First-principles data

Within PBE0-D3(BJ)//ωB97X-D3(BJ), the gas-phase dissociation Co(MeCp)(C4H6) → Co(MeCp) + 1,3-C4H6 (ligand: butadiene) (remark: not checked against measurements) is found to have a bond dissociation energy (BDE) at 0 K of 2.45 eV.
Within HSE06 (partly with r²SCAN force constants) + T-matrix and Boltzmann transport, Be incorporated on the Ga sublattice in β-gallium oxide in C2/m, No. 12 (tetrahedrally coordinated Ga site, q = +1, without scattering by free carriers, orientation-averaged) (remark: the same calculation in r2SCAN missed its lab check on dopants that give free carriers; the defect's scattering is probably a little low) is found to have a defect concentration for a 10% reduction in lattice thermal conductivity at 300 K of 3.6e+19 per cm³ and a defect concentration for a 50% reduction in lattice thermal conductivity at 300 K of 5.8e+20 per cm³.
Within r2SCAN, an O atom (bonded to 2 Ga and 1 Zn; 2.69 Å from the defect) at an O vacancy (charge 0; the missing O was bonded to 3 Ga; nearest metals Ga at 1.5 Å, Ga at 1.7 Å, Ga at 2.4 Å, Ga at 3.1 Å and Ga at 3.4 Å) in amorphous Ga-Zn mixed oxide with a molar Ga-to-Zn ratio of 5:1 (remark: such values missed their lab check; a learned potential made the glass) is found to have a ¹⁷O quadrupolar coupling constant C_Q of 5.15 MHz and an EFG asymmetry parameter η of 0.69.
Within harmonic transition-state theory on RPBE//rev-vdW-DF2, Al(acac)(CH3)2* = Al(CH3)2* + acac* over Ni(111) (acac: acetylacetonate) (remark: DFT didn't follow the whole path) is found to have a log10(k_rev/s⁻¹) at 300 °C, per site at unit coverages of 11.0 and a log10 of the reaction probability per gas-surface collision at 300 °C of -24.0.
Rh at an interstitial site in wurtzite gallium nitride (charge +2, spin 1/2, about Cs symmetry, nucleus: Ga with 4 N at 1.93 to 2.01 Å, 4.14 Å from the atom with the most spin, mean of 2 alike) was studied in DD-PBE0 on HSE06 geometries, where its nuclear quadrupole coupling constant (NQCC) of gallium-69 equals 25.8 MHz and its atomic spin population (Voronoi partitioning) equals 0.004 electrons.
The etch step (*O)2SiF2 + H2O(g) → (*O)SiF2(OH) + *OH (H2O breaking the Si-O back bond; once the site has reacted with 2 HF) on bare α-quartz SiO2(0001), closed by siloxane bridges (A = 1.44 nm² per surface cell) was studied in ωB97M-V//r²SCAN+rVV10 (remark: not checked against measurements), where its ΔE_ads before reaction (negative if bound) equals -0.33 eV, its energy of reaction, separated reactants to product equals -0.22 eV and its ΔE (separated reactants → product, best site) equals -0.36 eV.
Within r²SCAN+rVV10, the etch step *Al + *NH2 + HCl(g) → *Al-Cl + NH3(g) (HCl turning NH2 into NH3; once the site has reacted with 1 HCl) on AlN(10-10) surface with one OH on every surface Al atom and one H on every surface N atom (0.93 nm² slab model) (remark: the surface is metastable, as it has a lower form) is found to have a highest occupied orbital energy of the initial slab on the absolute vacuum scale of -7.06 eV and a LUMO level of the slab before the etch step (E_vac = 0) of -2.21 eV.
Within PBEsol, a Co substitutional in carbon (C) in Fd-3m, No. 227 (defect charge -2, spin magnetic moment 3 μ_B) (remark: its small supercell probably lowers the symmetry; from a small supercell, whose images affect the defect strongly) is found to have an on-site force constant of Co along the softest direction of 37.7 eV/Å², an on-site force constant of Co along the intermediate principal axis of 37.7 eV/Å² and a maximum principal value of the onsite force-constant tensor Φ_ii of the cobalt atom of 38.2 eV/Å².
Within binary-encounter-Bethe (BEB) theory on Hartree-Fock orbitals with an ωB97M-V threshold, gaseous RuCpEt(CO) (name: carbonyl(cyclopentadienyl)(ethyl)ruthenium) (remark: not checked against measurements) is found to have a σ_ion (total, electron impact, 8 eV) of 0.0896 Å², a σ_ion (total, electron impact, 10 eV) of 0.847 Å² and a σ_ion (total, electron impact, 12 eV) of 2.13 Å².
An In atom (bonded to 6 O; 3.37 Å from the defect) at interstitial H (charge +1; as a hydroxyl; nearest metals Ga at 2.5 Å, In at 2.7 Å, Ga at 2.9 Å, In at 3.1 Å and Zn at 3.1 Å) in non-crystalline InGaZnO4 formed by cooling at 3 kelvin per picosecond was studied in r2SCAN (remark: such values missed their lab check, which had only other elements; a learned potential made the glass), where its ¹¹⁵In quadrupole coupling C_Q (eQV_zz/h) equals -227 MHz and its EFG asymmetry parameter η equals 0.89.
Within r2SCAN, P incorporated on the Si sublattice paired with B incorporated on the Si sublattice in zircon-type hafnium silicate (ground-state configuration in each charge state) (remark: the pair may not be bound; not checked against measurements) is found to have a (0/2-) thermodynamic transition level above the valence band edge of 5.12 eV, a linear pressure coefficient of ε(0/-2) − E_VBM of 24 meV/GPa and a pressure coefficient of the energy separation from the (0/-2) level up to the CBM of 1 meV/GPa.
TiN in Fm-3m (in uniaxial strain normal to (111), lateral lattice held) was studied in r2SCAN (remark: past the first instability in r2SCAN), where its ρv² of the slowest elastic wave at 12% elongation equals 79.7 GPa.
Li at an interstitial site paired with an Au substitutional in c-silicon (charge +1, spin 3/2, about C3v symmetry, nucleus: Si with 3 Si at 2.34 Å and 1 Au at 2.42 Å, 2.42 Å from the atom with the most spin) was studied in r²SCAN on HSE06 geometries (remark: the ground state is unsure; the isotropic part lacks core polarization), where its isotropic ²⁹Si hyperfine parameter A_iso equals -12.7 MHz and its anisotropic HF interaction constant b for ²⁹Si (defined by A∥ = a + 2b) equals -9.27 MHz.
N at an interstitial site paired with Ti incorporated on the Hf sublattice in baddeleyite-type hafnium oxide (spin state with total moment 0 μB for defect charge -1 and 1 μB for defect charge -2, metastable form of the defect at charge -1) was studied in r2SCAN (remark: one charge is never the lowest (negative U)), where its generalised configuration coordinate offset ΔQ between the -1 and -2 charge states equals 1.59 amu^½ Å and its ΔR_max between charge states -1 and -2 equals 0.12 angstrom.
Within ωB97X-D3(BJ), the reactant complex of the gas-phase protolysis WH2Cp2 + CH3CH2OH → WH(CH3CH2O)Cp2 + H2 (spin singlet) is found to have a W–H separation for the bond that undergoes scission in the reaction of 1.71 angstrom, a MBO of the W–H bond that breaks in the reaction of 0.87, a H–O separation for the bond that undergoes scission in the reaction of 0.98 angstrom, a MBO of the H–O bond that breaks in the reaction of 0.92, a distance between the W and O atoms that become bonded in the reaction of 3.70 angstrom and a Mayer bond order of the new W–O bond made by the reaction of 0.00.
one zirconium atom incorporated on the silicon sublattice in the outermost plane of the silicon-terminated (110) face of Mo3Si was studied in RPBE on rescaled rev-vdW-DF2 geometries (remark: the same calculation in rev-vdW-DF2 missed its lab check on pure metals), where its Zr_Si defect formation energy with chemical potentials from solid Zr and solid Si equals 1.39 eV and its segregation energy ΔE_seg referenced to a like site 3.2 Å beneath the surface (negative values favour this site) equals -0.83 eV.